Computed values

ordered InAl₀.₅Ga₀.₅NAs (Pc) ((2+2) SL) was studied in GGA-PBEsol, where its density of states within about 0.4 eV of the Fermi level equals 0.096 states/eV per atom.